compound	system	theory	remark	result
(101) face of α-cristobalite (SiO2) bearing 4.9 single silanols (≡Si–OH) per square nanometre	reaction O-Sn(tBu)(NMe2)2* + NH3 → O-Sn(tBu)(NH2)(NMe2)* + HNMe2 (co-reactant's ligand exchange; following O-H* + Sn(tBu)(NMe2)3 → O-Sn(tBu)(NMe2)2* + HNMe2; the grafted Sn is bonded to one O of the surface), 1.63 nm² cell	transition-state theory on HSE06-D3(BJ)//r2SCAN+rVV10 with a CCSD(T) cluster correction	r2SCAN+rVV10 missed its lab check on barriers; a lower path may exist	log10 of the first-order rate constant in s⁻¹ for barrier crossing from the adsorbed state at 300 °C 2.9; log10 of the first-order rate constant in s⁻¹ for barrier crossing from the adsorbed state at 400 °C 4.2
β-Si3N4(0001) surface with 6.0 NH2/nm² and 6.0 NH/nm²	reaction Ni(CO)4 → Ni(CO)3* + CO (neutral ligand's displacement), 1.50 nm² cell	transition-state theory on ωB97M-V//r2SCAN+rVV10	not checked against measurements	log₁₀ of the first-order rate constant for reaction from the adsorbed state, in s⁻¹, at 300 °C 6.4; log₁₀ of the first-order rate constant for reaction from the adsorbed state, in s⁻¹, at 400 °C 7.6